Computed values

With r²SCAN+rVV10, we obtain for Tl2MgS2 in Ibam an enthalpy of formation of -0.8 eV per atom.
With BEEF-vdW against the same mixture, we obtain for antifluorite Be2B (compare: mixture) a ΔE vs. competing-phase mixture (BEEF-vdW) of 94 meV per atom.
With r²SCAN, we obtain for Os2FeSi in Fm-3m a net magnetization of 1.0 Bohr magnetons per atom.
With VASP (PBEsol), we obtain for GaSb doped to 10^20.37 cm⁻³ with zinc, grown at 700 °C in 10^−1 bar of hydrogen with the anion chemical potential a fraction 1 of the way from the anion-poor to the anion-rich limit, and subsequently annealed at 400 °C a log10 of the hole concentration in cm⁻³ of 20.37, an acceptor energy level of 0.0105 eV and a μ − μ_sat of -0.377 eV.
Calculations on the (111) facet of Li2PdPb in F-43m with r²SCAN yield a surface energy σ of 0.7 J/m2.
Calculations on MgInIO6 in P42nm with G₀W₀@r²SCAN yield a calculated G0W0 band gap of 3.62 eV.
With r²SCAN+rVV10, we obtain for Cs2Ge2O3 in I213 a density of 4.92 g/cc, a formation energy ΔE_cp relative to the most competing phases of 56 meV per atom and a cohesive energy (E_coh) of 4.22 eV per atom.
Calculations on the (001) facet of BaPd2Ge2 in I4/mmm with r²SCAN+rVV10 yield an E_vac − E_F of 1.5 eV.